DFT results

DFT (PBEsol) gives a (100)-oriented surface of ZrMoGe (space group Pnma) (3.5 Å film) a surface energy of 2.59 J/m².
DFT (PBEsol) gives the neutral Bi self-interstitial (Bi_{i}) in AuBiAs (space group P2_13) (24-atom cell, from the pure elements) a formation energy of 2.40 eV.
DFT (PBEsol) gives Fe at the Ni position (FeNi) (4-fold site) in Ni3S4 (space group Fd-3m) (8.33% Fe) a density of states within about 0.4 eV of the Fermi level of 0.572 states/eV per atom.
DFT (PBEsol) predicts that a (10-10)-oriented surface of Ti2RuAl3 (space group P6_3/mmc) (4.4 Å film) has a density of states within about 0.2 eV of the Fermi level of 1.299 states/eV per atom.
DFT-LDA gives the (10-10) surface of Fe (space group P6/mmm) (4.5 Å film) (remark: doubtful: it includes the strain energy of another functional's geometry) a surface energy of 3.84 J/m². In the lab, Fe (Im-3m) shows a mean surface energy of 2 J/m².
DFT-LDA predicts that a neutral Te vacancy (VTe) in Y4GaTeSe2 (space group P2/m) (32-atom cell, from the pure elements) (remark: doubtful: it includes the strain energy of another functional's geometry) has a formation energy of 4.07 eV.
r²SCAN+rVV10 predicts that a neutral Pt vacancy (VPt) in Co2Pt (space group Pnma) (24-atom cell) has a density of states within about 0.4 eV of the Fermi level of 0.815 states/eV per atom, a spin polarisation near the Fermi level of -68.99 %, a net spin moment of the cell of 34.1 μB and a largest spin moment on one atom of 2.162 μB.
r2SCAN meta-GGA gives a (100)-oriented surface of CoCuAl (space group P2_1/m) (3.8 Å film) a work function of 4.41 eV.